Formula, Symmetry, System, Theory, Remark, Surface energy [J/m²], expt.
Bi8Se3, #166, (0001) slab, r2SCAN+rVV10, -, 0.26, -
ReWHf, #74, (011) slab, r²SCAN, -, 3.31, -
ZrCuSiAs, P4/nmm, (001) surface, r²SCAN, -, 1.51, -
ZrHf5N6, #12, (131) slab, r²SCAN, -, 1.63, -
ordered ZnTe0.2Se0.8, #82, (132) slab, r²SCAN, -, 0.39, -
Mg3Pd2Ga9, Immm, (001) surface, r2SCAN+rVV10, -, 0.98, -
PtBi24Sb7S48, #1, (111) slab, r2SCAN+rVV10, -, 0.30, -
RuTaB, #51, (311) slab, r²SCAN, -, 2.84, -
ZnF2, Pbcn, (221) surface, r2SCAN+rVV10, -, 0.81, -
Co5Fe2, #12, (31-1) slab, r²SCAN, -, 2.56, -
Cu3Au2, P4/m, (100) surface, r²SCAN, -, 1.29, Cu0.6Au0.4 (alloy): mean surface energy = 0.93 J/m² (1123 K)
Ga2TlSm5, #140, (001) slab, r²SCAN, -, 0.97, -
Zr2Co3Si5, Ibam, (011) surface, r²SCAN, -, 2.05, -
BeNiP, #62, "(301) slab, no spin", r²SCAN, -, 1.05, -
BiAuPd2, #225, (111) slab, r2SCAN+rVV10, -, 1.19, -
Ni4LaSb3O12, #1, (001) slab, r²SCAN, may be polar, 1.08, -
AlNi2Lu2, #71, "(112) slab, no spin", r²SCAN, -, 1.48, -
Zr5BN4, C2/m, (31-2) surface, r²SCAN, -, 1.59, -
Nb3W5, R-3m, (02-21) surface, r²SCAN, -, 3.35, -
Ag2GeS3, Cmc21, (100) surface, r²SCAN, -, 0.17, -
LaBa4O4N, #79, (130) slab, r²SCAN, -, 0.43, -
SnCdCu2Te3S, #8, (010) slab, r²SCAN, -, 0.43, -
Bi16O25, #121, (101) slab, r²SCAN, perhaps lowered by a distortion, 0.34, -
RuAl3, P42/mnm, (110) surface, r2SCAN+rVV10, -, 1.99, -